clean (110) facet of rutile-structured SnO₂, reaction Sn(SCH3)* + CH3SH(g) → Sn(SCH3)2* + H* (on O) at a top Sn atom (originally bonded to 5 O), 1.29 nm² supercell / RPBE//r²SCAN+rVV10 (remark: not checked against measurements; a state may be metastable; sensitive to the slab's thickness) / reaction energy of the ligand's uptake 0.06 eV
adsorbed Mo(NH₃)P(PF₃)₄ on β-phase Mo₂N(001) with a mixed Mo–N termination / r²SCAN+rVV10//rev-vdW-DF2 (remark: the same calculation in rev-vdW-DF2 missed its lab check) / formation energy (against Mo(s), HF(g), PH3(g), NH3(g) and H2(g)) -13.53 eV
monoclinic HfO2 (P21/c), Sc on Hf's site next to W on Hf's site, charge 0, spin 1/2, about C1 symmetry, nucleus: Sc with 7 O at 2.05 to 2.31 Å, part of the defect, 3.26 Å from the atom with the most spin / HSE06 / net spin on the atom (in its Voronoi cell) 0.002 electrons / net s spin on the atom (in its PAW sphere) 0.001 electrons / net p spin on the atom (in its PAW sphere) 0.001 electrons / net d spin on the atom (in its PAW sphere) 0.001 electrons
lone Mn adatom at a square-microfaceted A step on Mg(0001) / r²SCAN+rVV10 (remark: the adatom is metastable, as it's lower once it enters or rearranges the surface) / distance to the nearest Mg atom (at the step's foot) 2.87 Å / magnitude of its Hirshfeld spin moment (at the step's foot) 4.77 μB
CHCHCHCHCC/Rh(100) / rev-vdW-DF2 / shortest bond from adsorbate C to surface Rh 1.96 Å / longest C-C bond length within the adsorbate 1.46 Å
a-SiO₂ surface at a coverage of 4.1 OH/nm², band of the Mo-O stretch of O bonded to Mo (one mode per cell) at the reacting site after the step O-H* + O-MoOCl3* → (O)2MoOCl2* + HCl (earlier: MoOCl4 binds at O-H and loses Cl as HCl), 1.5 nm² surface cell / rev-vdW-DF2 (remark: one small patch, and a learned potential made the glass; the product may have lower forms) / mean length of the stretching bonds 1.670 Å
Ti (titanium) (#194), Fe diffusion by exchange with a vacancy, Ti-site substitutional–vacancy pair, vacancy also on the Ti site / PBEsol on r²SCAN geometries (remark: not checked against measurements) / solute-vacancy binding energy (positive if they attract) 0.07 eV
the reaction CH3C(CH)O* → CH3C(C)O* + H* on Al-terminated RuAl(100) / rev-vdW-DF2 / magnitude of the transition state's imaginary frequency (rigid slab) 851 cm-1 / net Bader charge on the adsorbate in the transition state -2.64 e / zero-point correction to the forward barrier -0.17 eV